Computed values

At the PBEsol level, monoclinic Ba-Sr compound Ba$_{3}$Sr (C2/m, no. 12) (remark: doubtful: it relaxed to a cell whose proportions differ from the given one's by over 8%) shows a formation energy of 0.02 eV/atom. At the rev-vdW-DF2 level, monoclinic AgAuAsPO$_{4}$ (Pm, no. 6) shows a formation energy of -0.92 eV/atom. At the r2SCAN+SOC level, hexagonal TiRuP (titanium ruthenium phosphide) (P$\bar{6}$2m, no. 189) (remark: doubtful: it includes the strain energy of another functional's geometry) shows a formation energy of -1.11 eV/atom. At the PBEsol level, CrPt2Al (P4/mmm) shows a formation energy of -0.56 eV/atom. At the PET-OMat-S (machine-learned potential) level, monoclinic BaAs$_{2}$P (C2/m, no. 12) shows a formation energy of -0.62 eV/atom. According to r²SCAN, CsLiI2 (P4/nmm) has a formation energy of -1.70 eV/atom. At the r²SCAN level, Ti2IrRh5 (I4/mmm) shows a formation energy of -0.70 eV/atom. At the HSE06 level, monoclinic Tl$_{3}$Sb$_{2}$AsTe$_{6}$ (C2/m, no. 12) shows a formation energy of -0.20 eV/atom. At the rev-vdW-DF2 level, HfZr2S3Se3 (Cm) shows a formation energy of -1.54 eV/atom. According to LDA, Sc8Ir4ZnIn (C2/m) (remark: doubtful: it includes the strain energy of another functional's geometry) has a formation energy of -0.71 eV/atom. At the OFR2 level, MnGeSe4 (P2/m) (remark: doubtful: it includes the strain energy of another functional's geometry) shows a formation energy of -0.39 eV/atom. At the GAM level, a nanosheet of monoclinic Sn$_{2}$WMo$_{2}$S$_{10}$ (tin tungsten molybdenum sulfide) (Cm, no. 8) (1-layer) (remark: doubtful: it includes the strain energy of another functional's geometry) shows a formation energy of -0.08 eV/atom.